(0001) face of beta-Si$_{3}$N$_{4}$ with surface densities of 6.0 nm⁻² F and 6.0 nm⁻² NH, C atom (in C2H5; bonded to 2 H and C, and to Si of the surface) of reacted AlEt3 (split into C4H10AlF (with F from the slab, on F) and C2H5 (on Si)), adsorbed at a surface density of 0.67 × 10¹⁴ per cm² by r2SCAN ΔSCF on r2SCAN+rVV10 geometries (remark: not checked against measurements; other products may be lower) → carbon 1s core-electron binding energy shift (ΔCEBE) from C bonded to 2 H, C and Al in an isolated Al(C₂H₅)₃ molecule -0.01 eV, ΔBE_initial(C 1s) vs. C bonded to 2 H, C and Al in gaseous triethylaluminum 1.06 eV, final-state term of the C 1s CLS (total minus initial-state part) relative to C bonded to 2 H, C and Al in gaseous AlEt3 -1.07 eV
CHCCHCHCHO* → CHCCHCHCO* + H* on Pt(111) by harmonic transition-state theory on RPBE//rev-vdW-DF2 → log10(k$_{f}$/s⁻¹) at 200 °C 10.9, log10(k$_{f}$/s⁻¹) at 300 °C 11.3, log10(k$_{f}$/s⁻¹) at 400 °C 11.6, log10 of the backward rate constant in site⁻¹ s⁻¹ at 300 °C and unit coverages 3.0, log10 of the reaction probability per incident gas molecule at 300 °C 0.0
zinc-blende silicon carbide, $\mathrm{N_{C}}$-$\mathrm{B_{C}}$ associate, 3C polytype, charge state +1, S = 1/2, approximately Cs symmetry by HSE06 → integrated spin density summed over all B sites 0.32 electrons, integrated spin density summed over all C sites 0.47 electrons, integrated spin density summed over all N sites 0.00 electrons, integrated spin density summed over all Si sites 0.20 electrons
clean m-HfO$_{2}$(-111), C atom (in C3H9Si; bonded to 3 H and Si; one of 3 alike) of reacted SiMe3F (split into C3H9Si (on O) and F (on Hf)), adsorbed at a surface density of 0.76 × 10¹⁴ per cm² by PBEsol ΔSCF on r2SCAN+rVV10 geometries (remark: its lab check passed, but had no case like this; other products may be lower) → binding energy E$_{b}$ of the carbon 1s level with respect to the vacuum level of the surface without adsorbates (calibrated to one measured line) 289.29 eV
α-cristobalite SiO2(101) with 2.4 OSiMe3 and 2.4 OH per nm², band of the C-H stretch of CH3 bonded to Si (one mode per cell) at the reacting site after the step O-H* + HfCl4 → O-HfCl3* + HCl, 1.6 nm² cell by rev-vdW-DF2 (remark: such values missed their lab check in r2SCAN+rVV10; one of several forms of this termination; the product may have lower forms) → harmonic vibrational frequency 3005 cm^-1
V_Ga near the interface of pseudomorphic In$_{0.5}$Ga$_{0.5}$As on InP(001), 2.3 Å into the In$_{0.5}$Ga$_{0.5}$As from interface 1, site bonded to 4 As by HISS (remark: one site in one model; one charge is only metastable; the defect moves or rebonds away from this site; not converged with the cell's size; the same calculation in HSE06 missed its lab check) → thermodynamic charge transition level ε(+2/+1) referenced to the In$_{0.5}$Ga$_{0.5}$As valence band maximum -0.32 eV, thermodynamic charge transition level ε(+1/0) referenced to the In$_{0.5}$Ga$_{0.5}$As valence band maximum 0.85 eV, thermodynamic charge transition level ε(0/-1) referenced to the In$_{0.5}$Ga$_{0.5}$As valence band maximum 0.98 eV
TiAlN$_{2}$ [No. 141], one I atom captured by the N monovacancy by RPBE on rescaled r2SCAN geometries (remark: not checked against measurements; the small cell strains the interstitial, raising its energy; the small cell strains the trapped impurity, raising its energy) → common logarithm of the vacancy content per matrix atom that puts half of the I in I–vacancy complexes at 100 °C -70.1, common logarithm of the vacancy content per matrix atom that puts half of the I in I–vacancy complexes at 400 °C -38.7, common logarithm of the vacancy content per matrix atom that puts half of the I in I–vacancy complexes at 800 °C -24.1
cuprite cuprous oxide, interstitial N ($\mathrm{N_{i}}$) diffusion, path: the lowest for long-range travel, charge +1 by HSE06 (remark: a rival form or path lies close; the supercell may bias an open shell's anisotropy; not checked against measurements) → minimum eigenvalue of ΔP$_{ij}$ = P$_{ij}$(saddle) − ⟨P$_{ij}$(ground state)⟩, averaged over orientations, P being the elastic dipole tensor (positive for expansion) -6.1 eV, intermediate principal component of the activation elastic dipole, saddle point minus orientation-averaged ground state (positive if it expands the crystal) -4.1 eV, highest principal value of the activation elastic dipole tensor (saddle point minus orientation-averaged ground state, positive for expansion) 1.7 eV
amorphous In-Zn mixed oxide with a molar In-to-Zn ratio of 1:5, Zn atom (neighbours O at 1.95, 1.97, 2.06 and 2.16 Å; nearest metal Zn at 2.55 Å; 3.5 Å from the defect) at an O vacancy holding one H (charge 0; as H on metal; the missing O was bonded to 1 In and 3 Zn; nearest metals Zn at 1.7 Å, Zn at 2.0 Å, Zn at 2.2 Å, In at 2.7 Å and Zn at 3.2 Å) by LAK on r2SCAN geometries (remark: not checked against measurements; a learned potential made the glass; the isotropic part lacks core polarization) → isotropic ⁶⁷Zn hyperfine coupling constant 16.7 MHz, ⁶⁷Zn hyperfine coupling A$_{xx}$ (smallest-magnitude principal value) 10.8 MHz, ⁶⁷Zn hyperfine coupling A$_{yy}$ (intermediate-magnitude principal value) 15.3 MHz, ⁶⁷Zn hyperfine coupling A$_{zz}$ (largest-magnitude principal value) 24.0 MHz
rutile SnO2 [P42/mnm], N on O's site, net spin 1 μB at charge 0 and 0 μB at charge -1 by HISS + one-dimensional multiphonon theory with HSE06 coupling (remark: other routes probably dominate; such values missed their lab check badly, and real capture can be far faster) → direct NMP hole capture cross section, 300 K, charge state -1 2.5e-23 cm²
gaseous PtBr(CO), name: bromo(carbonyl)platinum by G0W0@ωB97X-D3(BJ)//ωB97X-D3(BJ) (remark: not checked against measurements) → ionization energy of occupied level 7, counted from the highest, degenerate levels grouped 12.2 eV, ionization energy of occupied level 8, counted from the highest, degenerate levels grouped 17.2 eV, ionization energy of occupied level 9, counted from the highest, degenerate levels grouped 17.8 eV, ionization energy of occupied level 10, counted from the highest, degenerate levels grouped 20.3 eV, ionization energy of occupied level 11, counted from the highest, degenerate levels grouped 23.1 eV, ionization energy of occupied level 12, counted from the highest, degenerate levels grouped 36.1 eV
Si dangling bond back-bonded to two Si and one O near the HfO$_{2}$/Si(001) interface, 0.4 Å into the Si from interface 1, the upper (001) face of Si against HfO2, total charge 0, reaction: Si-H → bare Si + H in a nearby bond by HSE06 (remark: one path at one site in one model; this method missed its lab check) → forward reaction barrier 2.81 eV
Si–N bond cleavage in Si(CH$_{3}$)(NH$_{2}$)$_{2}$-NHSiH$_{3}$ (a cluster model of SiCN) by H$_{3}$PO$_{4}$ together with H$_{3}$O⁺ in aqueous solution, 3 extra explicit H2O, [preassociated etchant] = 1 M, associative mechanism by ωB97M-V/C-PCM//B3LYP-D4 (remark: this method missed its lab check; the change with temperature is unreliable; probably overstates the barrier, as another protonated group would leave first; ωB97M-V's Si-N barriers are far below those from measured etch rates) → decadic logarithm of the Eyring–Polanyi rate per bond in s⁻¹ at 80 °C with the pre-formed etchant complex at 1 mol dm⁻³ 3.3, decadic logarithm of the Eyring–Polanyi rate per bond in s⁻¹ at 160 °C with the pre-formed etchant complex at 1 mol dm⁻³ 5.1
solid Au(CNtBu)(CF3) (CF3 has SMILES F[C-](F)F), crystalline molecular solid, P21/c, 8 formula units per primitive unit cell, crystallographic disorder removed in the model by rev-vdW-DF2 → lowest zone-centre optical phonon wavenumber 14 cm^-1
tetragonal BaTiO3 [P4mm], In on Ti's site by DD-RSH-CAM (remark: the perfect host is probably unstable at 0 K; this charge state isn't settled) → d$_{NN}$(In–O) at q = +1 2.09 Å, In off-site displacement, q = +1 0.08 Å
amorphous In$_{3}$GaZn$_{2}$O$_{8}$ with an amorphous Al$_{2}$O$_{3}$ overlayer, Zn atom (bonded to 4 O at 1.92 to 2.20 Å; 2.9 Å from the defect's centre; 1.8 Å into the amorphous In3GaZn2O8 from the interface) at an In vacancy with added H (charge 0; 1.7 Å into the amorphous In3GaZn2O8 from the interface) in a stack by PBEsol ΔSCF on HSE06 geometries (remark: atoms' shifts narrowly missed their lab check; one small model of the interface) → Zn 2p core-level shift (CLS) referenced to the same atom in the defect-free cell 0.08 eV, initial-state contribution to the Zn 2p core-level shift relative to the same atom without the defect 0.03 eV, final-state component of the Zn 2p CLS vs. the same atom in the defect-free cell 0.05 eV
amorphous In-Ga mixed oxide with a molar In-to-Ga ratio of 2:1, O atom (bonded to 3 In and 1 Ga at 1.92 to 2.25 Å), undefected host, quenched structure no. 7 by r2SCAN with semicore states (remark: such values missed their lab check; a learned potential made the glass) → oxygen-17 quadrupolar coupling C_Q -1.82 MHz
2H-MoTe2 (P63/mmc) with F on 2.08% of the Te sites (5.4×10²⁰ cm⁻³), bulk layered crystal, periodic array of neutral dopants, at the undoped r2SCAN+rVV10 lattice, site symmetry m, no spin-orbit coupling by r2SCAN on r2SCAN+rVV10 geometries (remark: not checked against measurements; another form is close in energy, and other methods may prefer it) → net magnetic moment per dopant 1 μ_B, site-projected magnetic moment of F 0.03 μ_B, magnetic moment on the nearest neighbors of F 1.01 μ_B
reaction AlH(CH3)2* → Al(CH3)2* + H* on Al-terminated γ-TiAl(110) precovered with 17.5 Al per nm², A = 1.37 nm² by harmonic transition-state theory on rev-vdW-DF2 (remark: this method missed its lab check on clean surfaces' barriers) → log10 of the reaction probability per incident gas molecule at 300 °C 0.0
HfZrO$_{4}$ (HZO) [No. 7], $\mathrm{H_{i}}$-$\mathrm{Al_{Hf}}$ associate, polar orthorhombic phase, Hf and Zr in alternate (001) planes, charge +1, spin 1/2, about C1 symmetry, nucleus: Zr with 7 O at 2.04 to 2.29 Å, 2.28 Å from the atom with the most spin by PBEsol on HSE06 geometries (remark: a lower, rearranged state exists) → C$_{Q}$(⁹¹Zr) -30.4 MHz, atomic spin population (Voronoi partitioning) -0.007 electrons
amorphous In-Zn mixed oxide with a molar In-to-Zn ratio of 2:1, O atom (of those within 4 Å) whose 1s level changes most at an O vacancy (charge 0) by r2SCAN ΔSCF (remark: not checked against measurements; a learned potential made the glass; some sites may ionize in a larger cell; some sites aren't minima in HSE06; some sites include a lasting rearrangement of the glass) → site-averaged O 1s CLS in 4-fold indium coordination (5 sites, site BE minus mean O BE in the defect-free film) -0.08 eV
amorphous In-Ga-Zn oxide (In:Ga:Zn = 2:1:3), O atom (bonded to 1 In and 2 Zn; 3.39 Å from the defect) at interstitial H (charge +1; as a hydroxyl; nearest metals Ga at 2.2 Å, Zn at 2.4 Å, Zn at 2.6 Å, Ga at 2.9 Å and In at 2.9 Å) by LAK on r2SCAN geometries (remark: such values missed their lab check; a learned potential made the glass) → oxygen-17 quadrupolar coupling C_Q 5.10 MHz
MoSi$_{2}$ (molybdenum disilicide) [No. 139], Ga diffusion by exchange with a vacancy, substitutional on the Si site, paired with a Si vacancy, chemical potentials limited by the elemental phases or spontaneous vacancy formation, competing compounds neglected by optB86b-vdW on r2SCAN geometries (remark: the same calculation in r2SCAN missed its lab check; may not be converged with the cell's size; diffusion in real samples may be far faster) → activation energy of diffusion with equilibrium vacancies, Mo-rich 2.26 eV, activation energy of diffusion with equilibrium vacancies, Si-rich 2.95 eV
a bilayer of WSSe (S-W-Se from the bottom) on WSSe (Se-W-S from the bottom) in AbA BcB stacking, at -2% biaxial strain, sites lettered from the bottom, anions in capitals by HSE06 on r2SCAN+rVV10 geometries (remark: not checked against measurements) → theoretical band gap E$_{g}$ 1.85 eV